Simulation summary

| Formula | Space group | Method | Result |
|---|---|---|---|
| Al5PdCo2Ti2 | #127 | DFT-r2SCAN | 3d-projected electron count per Ti site in the occupied bands 2.9; normalized first moment of the occupied Ti 3d projected density of states about EF -1.85 eV; 3d-projected electron count per Co site in the occupied bands 8.0; normalized first moment of the occupied Co 3d projected density of states about EF -1.89 eV; 4d-projected electron count per Pd site in the occupied bands 9.3; normalized first moment of the occupied Pd 4d projected density of states about EF -3.78 eV |
| SnPb2Sr3Se6 | #12 | r²SCAN+rVV10 | 4p-projected electron count per Se site in the occupied bands 5.0; centre of gravity of the occupied Se 4p states with respect to the top of the valence band -2.08 eV |
| NiN2Se2 | C2/m | r²SCAN+rVV10 | 3d-projected electron count per Ni site in the occupied bands 8.5; centre of gravity of the occupied Ni 3d states with respect to the top of the valence band -3.07 eV; 2p-projected electron count per N site in the occupied bands 3.0; centre of gravity of the occupied N 2p states with respect to the top of the valence band -7.10 eV; 4p-projected electron count per Se site in the occupied bands 4.3; centre of gravity of the occupied Se 4p states with respect to the top of the valence band -3.43 eV |
| TiTh2N4 | #64 | DFT-r2SCAN | 2p-projected electron count per N site in the occupied bands 4.0; centre of gravity of the occupied N 2p states with respect to the top of the valence band -2.66 eV |
| Ga3PdRu2 | #123 | DFT-r2SCAN | 4d-projected electron count per Ru site in the occupied bands 7.5; normalized first moment of the occupied Ru 4d projected density of states about EF -2.15 eV; 4d-projected electron count per Pd site in the occupied bands 9.3; normalized first moment of the occupied Pd 4d projected density of states about EF -3.65 eV; 4s-projected electron count per Ga site in the occupied bands 0.9; normalized first moment of the occupied Ga 4s projected density of states about EF -7.66 eV |
| ordered Hg0.125Cd0.875Te | #216 | r²SCAN+rVV10 | 5p-projected electron count per Te site in the occupied bands 5.1; centre of gravity of the occupied Te 5p states with respect to the top of the valence band -2.05 eV |
| La4Ni2In5 | P2/m | DFT-r2SCAN | 5d-projected electron count per La site in the occupied bands 2.3; normalized first moment of the occupied La 5d projected density of states about EF -2.01 eV; 4f-projected electron count per La site in the occupied bands 0.2; normalized first moment of the occupied La 4f projected density of states about EF -1.29 eV; 3d-projected electron count per Ni site in the occupied bands 8.9; normalized first moment of the occupied Ni 3d projected density of states about EF -1.80 eV |
| InMnSc2C | #123 | DFT-r2SCAN | 3d-projected electron count per Sc site in the occupied bands 1.8; normalized first moment of the occupied Sc 3d projected density of states about EF -2.17 eV; 3d-projected electron count per Mn site in the occupied bands 5.5; normalized first moment of the occupied Mn 3d projected density of states about EF -3.12 eV; 5s-projected electron count per In site in the occupied bands 1.3; normalized first moment of the occupied In 5s projected density of states about EF -6.05 eV |
| ZnMgKBr5 | #15 | r²SCAN+rVV10 | 3p-projected electron count per K site in the occupied bands 6.0; centre of gravity of the occupied K 3p states with respect to the top of the valence band -11.79 eV; 3d-projected electron count per Zn site in the occupied bands 10; centre of gravity of the occupied Zn 3d states with respect to the top of the valence band -5.40 eV; 4p-projected electron count per Br site in the occupied bands 5.7; centre of gravity of the occupied Br 4p states with respect to the top of the valence band -1.32 eV |
| Zr2PdGa3 | Cm | DFT-r2SCAN | 4p-projected electron count per Ga site in the occupied bands 2.3; normalized first moment of the occupied Ga 4p projected density of states about EF -3.13 eV |
| AgTa(AsO4)2 | P-3m1 | DFT-r2SCAN | 4p-projected electron count per As site in the occupied bands 1.2; centre of gravity of the occupied As 4p states with respect to the top of the valence band -5.20 eV; 2p-projected electron count per O site in the occupied bands 5.0; centre of gravity of the occupied O 2p states with respect to the top of the valence band -2.95 eV |
| Pd6AgSb | P4/mmm | DFT-r2SCAN | 5p-projected electron count per Sb site in the occupied bands 3.0; normalized first moment of the occupied Sb 5p projected density of states about EF -4.89 eV |
| CoLi3Na3Br8 | #166 | r²SCAN+U+rVV10 | 3d-projected electron count per Co site in the occupied bands 7.3; centre of gravity of the occupied Co 3d states with respect to the top of the valence band -3.21 eV; 4p-projected electron count per Br site in the occupied bands 5.7; centre of gravity of the occupied Br 4p states with respect to the top of the valence band -1.50 eV |
| AlInBa | #62 | DFT-r2SCAN | 3p-projected electron count per Al site in the occupied bands 2.5; normalized first moment of the occupied Al 3p projected density of states about EF -2.42 eV |
| BiLa4Sb2N2 | #12 | r²SCAN+rVV10 | 6p-projected electron count per Bi site in the occupied bands 3.3; normalized first moment of the occupied Bi 6p projected density of states about EF -1.99 eV; 5s-projected electron count per Sb site in the occupied bands 1.6; normalized first moment of the occupied Sb 5s projected density of states about EF -8.40 eV; 5p-projected electron count per Sb site in the occupied bands 3.7; normalized first moment of the occupied Sb 5p projected density of states about EF -1.53 eV |
| C16H20Cu2MgN2O22 | P-1 | r²SCAN+rVV10 | 2p-projected electron count per C site in the occupied bands 2.4; centre of gravity of the occupied C 2p states with respect to the top of the valence band -5.34 eV; 2p-projected electron count per O site in the occupied bands 4.8; centre of gravity of the occupied O 2p states with respect to the top of the valence band -3.80 eV |
| Ga2MoV3C2 | #156 | DFT-r2SCAN | 4p-projected electron count per Ga site in the occupied bands 2.2; normalized first moment of the occupied Ga 4p projected density of states about EF -3.55 eV; 2p-projected electron count per C site in the occupied bands 3.2; normalized first moment of the occupied C 2p projected density of states about EF -4.94 eV |
| MoCoP | P-62m | DFT-r2SCAN | 4d-projected electron count per Mo site in the occupied bands 5.5; normalized first moment of the occupied Mo 4d projected density of states about EF -3.08 eV; 3d-projected electron count per Co site in the occupied bands 7.9; normalized first moment of the occupied Co 3d projected density of states about EF -2.22 eV; 3p-projected electron count per P site in the occupied bands 3.5; normalized first moment of the occupied P 3p projected density of states about EF -5.69 eV |
| Cd2TeSe | R3m | r²SCAN+rVV10 | 4p-projected electron count per Se site in the occupied bands 5.2; centre of gravity of the occupied Se 4p states with respect to the top of the valence band -2.49 eV |
| ordered BaZr0.75Ti0.25O3 | #123 | DFT-r2SCAN | 5p-projected electron count per Ba site in the occupied bands 5.9; centre of gravity of the occupied Ba 5p states with respect to the top of the valence band -10.52 eV; 4d-projected electron count per Zr site in the occupied bands 1.8; centre of gravity of the occupied Zr 4d states with respect to the top of the valence band -2.84 eV; 3d-projected electron count per Ti site in the occupied bands 2.0; centre of gravity of the occupied Ti 3d states with respect to the top of the valence band -2.66 eV |
| Rh3Pd2AgSe8 | #160 | DFT-r2SCAN | 4p-projected electron count per Se site in the occupied bands 4.3; normalized first moment of the occupied Se 4p projected density of states about EF -3.69 eV |
| AlMnTeO6 | #15 | r²SCAN+U | 3d-projected electron count per Mn site in the occupied bands 4.8; centre of gravity of the occupied Mn 3d states with respect to the top of the valence band -3.63 eV; 3p-projected electron count per Al site in the occupied bands 0.6; centre of gravity of the occupied Al 3p states with respect to the top of the valence band -4.44 eV; 5s-projected electron count per Te site in the occupied bands 0.7; centre of gravity of the occupied Te 5s states with respect to the top of the valence band -9.96 eV |
| SnHf2P | #160 | DFT-r2SCAN | 3p-projected electron count per P site in the occupied bands 3.6; normalized first moment of the occupied P 3p projected density of states about EF -4.72 eV |
| Rh2Hf2Mg | #127 | DFT-r2SCAN | 5d-projected electron count per Hf site in the occupied bands 3.0; normalized first moment of the occupied Hf 5d projected density of states about EF -2.62 eV; 4d-projected electron count per Rh site in the occupied bands 8.4; normalized first moment of the occupied Rh 4d projected density of states about EF -3.03 eV |